DFT results

Task: estimate the GFN1-xTB (tight binding) result for ordered Sn$_{0.375}$Si$_{0.625}$ [P3m1].
Answer: lowest zone-center optical phonon frequency (negative if imaginary) 31.67 cm^-1

Q: What does LDA give for ordered Sn$_{0.25}$Ge$_{0.75}$O$_2$ [C2/m] (uniaxial [001] strain of +0.5%)?
A: The c lattice constant is 4.507 Å, the avg. NN distance r$_{NN}$ is 1.895 Å, the min. Sn–1NN distance is 2.011 Å and the distance from tin to the furthest atom in its first coordination sphere is 2.026 Å.

Q: What does PET-OMAD-S (machine-learned potential) give for LiAgB$_2$C$_2$ [Imm2]?
A: The lowest zone-center optical phonon frequency (negative if imaginary) is -115.7 cm^-1.

Q: What does HSE06@PBE give for a sheet of Al2SeS (+2% biaxial strain in its plane) (remark: doubtful)?
A: The ionization potential is 6.4 eV.